Calculated properties

crystal, space group, theory, C K-edge linear dichroism [Mb], energy of the first C K-edge peak below the conduction band minimum (BSE) [eV]
C₆H₂F₄, "P2₁/c, No. 14", BSE on r²SCAN, 14.80, 4.3